Compound & Space group & System & Theory & Volume [Å³/atom] \\
\hline
tetragonal Pb$_{3}$Ti$_{2}$SnO$_{9}$ & P4/mmm & at 12 GPa & r²SCAN & 12.0 \\